Compound  Case  Method  Remark  Result
bare (110) face of tungsten  reaction [C4H9S]* + SiH2(NEt2)2 → NEt2* + [C4H9S]SiH2(NEt2) (SiH2(NEt2)2 = bis(diethylamino)silane) at a full inhibitor layer of butanethiol (bound by BuSH → C4H9S* + ½ H2; 6.1 per nm²), in-plane cell area 1.48 nm², pressure of the gas 10 Pa  transition-state theory on rev-vdW-DF2//r2SCAN+rVV10  not checked against measurements; from a constrained structure, not a true saddle; the final products' energy is unknown; with estimated vibrations  log10 of the net rate per site in s⁻¹, ignoring competing reactions (150 °C) -112.5; log10 of the net rate per site in s⁻¹, ignoring competing reactions (250 °C) -91.6; log10 of the net rate per site in s⁻¹, ignoring competing reactions (350 °C) -77.5
methylated amorphous SiO2 (a model of SiOCH), with 2.8 Si-CH3 and 1.4 OH per nm², carrying the product of O-H* + Mo(PhEt)2 → O-Mo(PhEt)(PhEt·H)*  reaction Mo(PhEt)(PhEt·H)* + H2 → MoH(PhEt)* + PhEt·H2, in-plane cell area 1.45 nm², pressure of the gas 10 Pa  transition-state theory on rev-vdW-DF2//r2SCAN+rVV10  not checked against measurements; a lower path may exist; one patch of a glass that a learned potential made; the precursor's own reaction is doubtful; the slab may have a lower form  log10 of the net rate per site in s⁻¹, ignoring competing reactions (150 °C) -8.1; log10 of the net rate per site in s⁻¹, ignoring competing reactions (250 °C) -6.1; log10 of the net rate per site in s⁻¹, ignoring competing reactions (350 °C) -4.7; log10 of the net rate per site in s⁻¹, ignoring competing reactions (450 °C) -3.7
bare (0001) face of ruthenium  reaction C8H18O3P* → C8H17* + HO3P* at a full inhibitor layer of octylphosphonic acid (bound by OctPO3H2 → PC8H18O3* + ½ H2; 5.7 per nm²), surface cell area 1.57 nm²  transition-state theory on r2SCAN+rVV10  this method missed its lab check on layers' densities and losses; a product that is written as adsorbed lies loose; faster ways of decomposing weren't searched; the product can fall back, so it assumes a further step that takes 1 s; the products may lie far above their lowest places; with estimated vibrations  log10 of the net rate per site in s⁻¹, ignoring competing reactions (150 °C) -22.9; log10 of the net rate per site in s⁻¹, ignoring competing reactions (250 °C) -15.9; log10 of the net rate per site in s⁻¹, ignoring competing reactions (350 °C) -12.0; log10 of the net rate per site in s⁻¹, ignoring competing reactions (450 °C) -10.3
amorphous MoO3, OH coverage 4.1 nm⁻² (native MoOx model)  reaction O-H* + Ru(EtCp)2 → O-Ru(EtCp)* + EtCpH (Ru(EtCp)2 = bis(ethylcyclopentadienyl)ruthenium) at a full inhibitor layer of butanethiol (bound by BuSH + OH* → C4H9S* + H2O; 4.1 per nm²), less one molecule per cell,, in-plane cell area 1.46 nm², pressure of the gas 10 Pa  transition-state theory on r2SCAN+rVV10  not checked against measurements; a spectator ligand has slipped on or left its metal; from a constrained structure, not a true saddle; its electronic state is in doubt; one patch of a glass that a learned potential made; other bonds change too; with estimated vibrations  log10 of the net rate per site in s⁻¹, ignoring competing reactions (150 °C) -12.8; log10 of the net rate per site in s⁻¹, ignoring competing reactions (250 °C) -10.6; log10 of the net rate per site in s⁻¹, ignoring competing reactions (350 °C) -9.0
amorphous WO3 with 4.1 OH per nm² (a model of tungsten's native oxide), carrying the product of O-H* + Ru(cymene)(chd) → O-Ru(chd)(cymene·H)*  reaction Ru(chd)(cymene·H)* + H2 → RuH(chd)* + cymene·H2 (with further changes of bonds), in-plane cell area 1.46 nm², pressure of the gas 10 Pa  transition-state theory on optB88-vdW//r2SCAN+rVV10  not checked against measurements; a lower path may exist; one patch of a glass that a learned potential made; other bonds change too  log10 of the net rate per site in s⁻¹, ignoring competing reactions (150 °C) -9.5; log10 of the net rate per site in s⁻¹, ignoring competing reactions (250 °C) -6.3; log10 of the net rate per site in s⁻¹, ignoring competing reactions (350 °C) -4.3; log10 of the net rate per site in s⁻¹, ignoring competing reactions (450 °C) -3.1
bare (110) face of molybdenum  reaction Ru(cymene)(chd) → Ru(chd)* + cymene* (Ru(cymene)(chd) = (1,3-cyclohexadiene)(p-cymene)ruthenium), in-plane cell area 1.12 nm², pressure of the gas 10 Pa  transition-state theory on optB88-vdW//r2SCAN+rVV10  r2SCAN+rVV10 missed its lab check on sticking probabilities; a by-product's leaving isn't counted; a higher saddle may lie on the way; crowded by its periodic images; the adsorbed molecule has a nearly broken bond; the product can fall back, so it assumes a further step that takes 1 s; with estimated vibrations  log10 of the net rate per site in s⁻¹, ignoring competing reactions (150 °C) -13.7; log10 of the net rate per site in s⁻¹, ignoring competing reactions (250 °C) -10.7; log10 of the net rate per site in s⁻¹, ignoring competing reactions (350 °C) -8.7; log10 of the net rate per site in s⁻¹, ignoring competing reactions (450 °C) -7.2
amorphous HfO2 with 6.7 OH per nm²  reaction O-[C3H9Si]* + GaMe3 → O-GaMe2* + [C3H9Si]Me (GaMe3 = trimethylgallium) at a full inhibitor layer of (dimethylamino)trimethylsilane (bound by SiMe3(NMe2) + H* → SiC3H9* + C2H7N; 2.5 per nm²), less one molecule per cell,, 1.19 nm² cell, gas at 10 Pa  transition-state theory on optB88-vdW//r2SCAN+rVV10  not checked against measurements; one patch of a glass that a learned potential made; with estimated vibrations  log10 of the net rate per site in s⁻¹, ignoring competing reactions (150 °C) -17.7; log10 of the net rate per site in s⁻¹, ignoring competing reactions (250 °C) -14.8; log10 of the net rate per site in s⁻¹, ignoring competing reactions (350 °C) -12.8
amorphous Al2O3 with 7.2 OH per nm²  reaction O-H* + MoCl5 → O-MoCl4* + HCl at a full inhibitor layer of octylphosphonic acid (bound by OctPO3H2 → OctPO3H2*; 4.5 per nm²), less one molecule per cell,, 1.11 nm² cell, gas at 10 Pa  transition-state theory on r2SCAN+rVV10  not checked against measurements; a product has no bond to the surface, and might desorb; a surface atom is drawn up, over an unknown barrier; from a constrained structure, not a true saddle; one patch of a glass that a learned potential made; the reference layer relaxed to a lower form; the slab has a lower form; the true top may be higher; with estimated vibrations  log10 of the net rate per site in s⁻¹, ignoring competing reactions (250 °C) -4.3; log10 of the net rate per site in s⁻¹, ignoring competing reactions (400 °C) -3.9; log10 of the net rate per site in s⁻¹, ignoring competing reactions (550 °C) -3.6
distorted bare cubic TaN(100) surface  reaction [C2H3O2]* + MoO2Cl2 → Cl* + [C2H3O2]MoO2Cl* at a full inhibitor layer of acetic acid (bound by AcOH → C2H3O2* + ½ H2; 5.2 per nm²), in-plane cell area 1.54 nm², pressure of the gas 10 Pa  transition-state theory on optB88-vdW//r2SCAN+rVV10  not checked against measurements; an unconfirmed saddle; in the adsorbed product the ligand only bridges to the surface; its electronic state is in doubt; the adsorbed precursor is ionized, so this holds only at about one per cell; the ideal slab's distortion is peculiar to this cell; the product can fall back, so it assumes a further step that takes 1 s; with estimated vibrations  log10 of the net rate per site in s⁻¹, ignoring competing reactions (250 °C) -9.7; log10 of the net rate per site in s⁻¹, ignoring competing reactions (400 °C) -10.9; log10 of the net rate per site in s⁻¹, ignoring competing reactions (550 °C) -11.6
bare TiN(100)  reaction Rh(acac)3 → Rh(acac)2* + acac* (Rh(acac)3 = tris(acetylacetonato)rhodium), 1.78 nm² cell, gas at 10 Pa  transition-state theory on rev-vdW-DF2//r2SCAN+rVV10  this method missed its lab check on sticking probabilities; a higher saddle may lie on the way; crowded by its periodic images; the adsorbed molecule has a nearly broken bond; the product can fall back, so it assumes a further step that takes 1 s  log10 of the net rate per site in s⁻¹, ignoring competing reactions (150 °C) -5.3; log10 of the net rate per site in s⁻¹, ignoring competing reactions (250 °C) -4.2; log10 of the net rate per site in s⁻¹, ignoring competing reactions (350 °C) -3.4; log10 of the net rate per site in s⁻¹, ignoring competing reactions (450 °C) -2.9
bare (111) face of copper  reaction Ru(tmm)(CO)3 → Ru(tmm)(CO)2* + CO* (Ru(tmm)(CO)3 = tricarbonyl(trimethylenemethane)ruthenium) at a full inhibitor layer of 1-hexene (bound by BuCHCH2 → C6H11* + ½ H2; 2.7 per nm²), in-plane cell area 1.48 nm², pressure of the gas 10 Pa  transition-state theory on rev-vdW-DF2//r2SCAN+rVV10  not checked against measurements; from a constrained structure, not a true saddle; the inhibitors move aside, over an unknown barrier; the product can fall back, so it assumes a further step that takes 1 s; the top may be a constrained point on the way into the layer; with estimated vibrations  log10 of the net rate per site in s⁻¹, ignoring competing reactions (150 °C) -13.1; log10 of the net rate per site in s⁻¹, ignoring competing reactions (250 °C) -13.1; log10 of the net rate per site in s⁻¹, ignoring competing reactions (350 °C) -13.1
wurtzite CoO(0001) with 5.7 bridging OH per nm² (a model of cobalt's native oxide)  reaction HfCl4 → HfCl3* + Cl* at a full inhibitor layer of (dimethylamino)trimethylsilane (bound by SiMe3(NMe2) + H* → SiC3H9* + C2H7N; 2.8 per nm²), 1.40 nm² cell, gas at 10 Pa  transition-state theory on optB88-vdW//r2SCAN+rVV10  not checked against measurements; a product has no bond to the surface, and might desorb; a surface atom is drawn up, over an unknown barrier; the product can fall back, so it assumes a further step that takes 1 s; this method nearly closes the oxide's gap; with estimated vibrations  log10 of the net rate per site in s⁻¹, ignoring competing reactions (150 °C) -15.7; log10 of the net rate per site in s⁻¹, ignoring competing reactions (250 °C) -12.9; log10 of the net rate per site in s⁻¹, ignoring competing reactions (350 °C) -11.1